At the r²SCAN+rVV10 level, C18H12 [P2_1/c] shows a shortest C–H bond length of 1.08 Å and a distance between nearest carbon atoms of 1.36 Å.